DFT results

At the GGA-PBE level, ZrN (zirconium nitride) (space group P6₃/mmc) (remark: doubtful) shows a mean Fermi speed of 4.586 10⁵ m/s.
According to DFT-LDA, B₂NP (space group P3̄m1) (under 2 GPa pressure) has a DOS within ~0.2 eV of EF of 0.096 states/eV per atom.
According to PBE+D3, ordered Cd₀.₅Mg₀.₅S (space group P3m1) (remark: doubtful: it includes the strain energy of another functional's geometry) has a formation enthalpy of -1.12 eV atom⁻¹.
At the PET-MAD-S 1.6 (machine-learned potential) level, ordered Ge₀.₃Si₀.₇ (space group Cm) (biaxially strained by +1% in the (100) plane) shows a cell volume per atom of 21.2 Å3/atom.